Computed values

- CsCl-type TiRu, substitutional As impurity at the Ti site, site fraction 1/16: DFT-PBEsol substitutional energy 0.72 eV
- Y4Ru3Ni (I4/mmm), (100) surface, 9.5 Å film: DFT-r2SCAN work function Φ 3.55 eV
- HfMn (Fd-3m), substitutional Y impurity at the Hf site, site fraction 1/12: DFT-PBEsol (remark: doubtful: two programs disagree under PBEsol) DOS within ~0.4 eV of E_F 1.198 states/eV per atom, highest spin moment of any atom 0.767 Bohr magnetons
- Ba5Mg (C2/m): MACE-MPA-0 (machine-learned potential) formation enthalpy 0.01 eV/atom